Calculated properties

| Crystal | Space group | Case | Theory | Zero phonon line (hole capture at charge -1) [eV] | Relaxation energy (hole capture at charge -1) [eV] | Mean phonon energy (hole capture at charge -1) [meV] | Lower bound on the Huang Rhys factor (hole capture at charge -1) | Classical barrier to nonradiative capture (hole capture at charge -1) [eV] | Emission peak if radiative (hole capture at charge -1) [eV] |
|---|---|---|---|---|---|---|---|---|---|
| BaSr4Au2O8 | I4/mmm | N on O's site | r2SCAN with HSE06 band edges | 2.25 | 0.69 | 44 | 15.7 | 0.87 | 1.55 |